At the PBEsol level, NiTi (P31m) (+1% uniaxial deformation along [0001]) shows an average lateral strain of -0.383 %.

According to r²SCAN, BaAg₂As₂ (I4/mmm) (+1.6% uniaxial deformation along [001]) has an average lateral strain of -0.597 %.

At the rev-vdW-DF2 level, MnIr₃O₈ (R3̄m) (+1% uniaxial deformation along [112̄0]) shows an average lateral strain of -0.429 %.

According to r²SCAN, Rh₅Pt₄ (I4/mmm) (+0.75% uniaxial deformation along [110]) has an average lateral strain of -0.256 %.

At the r²SCAN level, PtInSi (P4/nmm) (+1.5% uniaxial deformation along [110]) shows an average lateral strain of -0.610 %.

According to r²SCAN, In₄AlP₄Sb (R3m) (+1% uniaxial deformation along [0001]) has an average lateral strain of -0.208 %.

At the r²SCAN level, Ti₂CuAl₂ (R3m) (-1% uniaxial deformation along [0001]) shows an average lateral strain of 0.222 %.

At the PBEsol level, CaCu5-type YCo₅ (+0.5% uniaxial deformation along [112̄0]) shows an average lateral strain of -0.162 %.